Simulation summary

Formula; System; Theory; Remark; Soft TO mode frequency for E ∥ a [cm⁻¹]; Soft-mode frequency ω_s in the b direction [cm⁻¹]; Wavenumber of the soft transverse optical phonon polarised along c [cm⁻¹]; Soft-mode share of the a-axis lattice permittivity; Soft-mode fraction of the ionic dielectric constant along b; Relative weight of the soft mode in the phonon part of the permittivity (E ∥ c)
rutile-type TiO2 with 1 Zn and 2 Ta substituted on the Ti sublattice per 16-formula-unit cell; lowest-energy configuration found, relaxed to zero stress, space group Cm, parent rutile axes with a ≤ b; r2SCAN+rVV10; "this method missed its lab check; the rutile cell can't hold a distortion that may lower it; functionals disagree on how polar it is; the cell is polar, so this may be a frozen ferroelectric's response; undoped rutile TiO2 comes out much too soft"; 52; 52; 54; 0.15; 0.15; 0.50
RP-phase Ba4Hf3O10; film with 0% equibiaxial strain in the (001) plane, I4/mmm symmetry, Ruddlesden-Popper prototype cell axes, a ≤ b; GGA-PBEsol; "the same calculation in r2SCAN+rVV10 missed its lab check; its symmetry isn't settled; r2SCAN+rVV10 missed a lab check of how strain shifts anatase's soft mode"; 99; 99; 114; 0.49; 0.49; 0.15